Calculated properties

[PBE] trigonal TaVC (P3m1): density of states N(E) averaged over approximately EF ± 0.2 eV = 0.385 states/eV per atom, average Fermi velocity = 2.576 10⁵ m/s, Hill-averaged shear modulus GH = 122.6 GPa, VRH-averaged elastic modulus E = 313.1 GPa, elastic stiffness c11 = 444.5 GPa, elastic stiffness c12 = 140.6 GPa
[PBE] beta-WP2 (010), 11.1 Å film: density of states N(E) averaged over approximately EF ± 0.2 eV = 0.372 states/eV per atom
[r2SCAN+D4] fluorite-type LaH2 (111) (Fm-3m), 9.7 Å film: density of states N(E) averaged over approximately EF ± 0.2 eV = 0.203 states/eV per atom
[r2SCAN] C54 TiSi2 (001) (Fddd), 8.5 Å film: density of states N(E) averaged over approximately EF ± 0.2 eV = 0.680 states/eV per atom
[r2SCAN+D3(BJ)] B1 TaC: density of states N(E) averaged over approximately EF ± 0.2 eV = 0.296 states/eV per atom, average Fermi velocity = 10.06 10⁵ m/s
[vdW-DF-cx] LiGa3 (Pm-3m), (111) surface, 9.3 Å film (remark: doubtful): density of states N(E) averaged over approximately EF ± 0.2 eV = 0.348 states/eV per atom
[PBE] orthorhombic Ti2NbN3 (Immm): density of states N(E) averaged over approximately EF ± 0.2 eV = 0.405 states/eV per atom
[LDA] Ta (Im-3m), (111) surface, 12.5 Å film: density of states N(E) averaged over approximately EF ± 0.2 eV = 1.147 states/eV per atom
[PBEsol] orthorhombic LaFe2AsN (100) (Cmcm), 5.8 Å film (remark: doubtful): density of states N(E) averaged over approximately EF ± 0.2 eV = 1.013 states/eV per atom
[r2SCAN] trigonal TaSi3C4 (11-20) (P3m1), 7.8 Å film: density of states N(E) averaged over approximately EF ± 0.2 eV = 0.150 states/eV per atom
[PBE+D3(BJ)] monoclinic W3ReS6Se2 (Cm), sheet, 1 layer: density of states N(E) averaged over approximately EF ± 0.2 eV = 0.388 states/eV per atom
[PW91] hexagonal ScCuSi (10-10) (P-62m), 21.9 Å film: density of states N(E) averaged over approximately EF ± 0.2 eV = 0.241 states/eV per atom
[PBEsol] L12 Fe3Ge (111), 8.3 Å film: density of states N(E) averaged over approximately EF ± 0.2 eV = 0.656 states/eV per atom, spin polarization near the Fermi level = -55.20 %, highest spin moment of any atom = 2.319 μB
[PBEsol] fcc Pb (001), 12.3 Å film (remark: doubtful: the k-mesh, or the interpolation on it, may be too coarse): density of states N(E) averaged over approximately EF ± 0.2 eV = 0.617 states/eV per atom
[PBE] FeB-type LaSi (Pnma), (010) surface, 10.0 Å film: density of states N(E) averaged over approximately EF ± 0.2 eV = 0.835 states/eV per atom
[PBEsol] PdAg3 (P-6m2): density of states N(E) averaged over approximately EF ± 0.2 eV = 0.364 states/eV per atom, average Fermi velocity = 8.600 10⁵ m/s
[PBE] ScTiN2 (Pmmn), (010) surface, 8.8 Å film: density of states N(E) averaged over approximately EF ± 0.2 eV = 0.215 states/eV per atom
[r2SCAN] rhombohedral Mg2Sn2As3 (11-20) (R3m), 10.1 Å film: density of states N(E) averaged over approximately EF ± 0.2 eV = 0.153 states/eV per atom
[PBEsol] Ti2SiGe (Pmn21): density of states N(E) averaged over approximately EF ± 0.2 eV = 0.297 states/eV per atom
[PBE+D3(BJ)] tetragonal CuO (101) (P4_2/mmc), 10.1 Å film: density of states N(E) averaged over approximately EF ± 0.2 eV = 0.582 states/eV per atom
[PBEsol] RhCo (P-6m2), (11-20) surface, 3.9 Å film (remark: doubtful): density of states N(E) averaged over approximately EF ± 0.2 eV = 1.445 states/eV per atom
[PBE+D3(BJ)] Ga, (010) film, about 12 Å thick: density of states N(E) averaged over approximately EF ± 0.2 eV = 0.563 states/eV per atom
[PBEsol] ilmenite TiFeO3 (R-3): density of states N(E) averaged over approximately EF ± 0.2 eV = 0.392 states/eV per atom, spin polarization near the Fermi level = -100 %, highest spin moment of any atom = 3.321 μB [experiment: ordered moment = 4 μB (for Fe, approximate, neutron diffraction)]
[LDA] tetragonal FeSe (P4/nmm) (remark: doubtful): density of states N(E) averaged over approximately EF ± 0.2 eV = 0.746 states/eV per atom, average Fermi velocity = 2.506 10⁵ m/s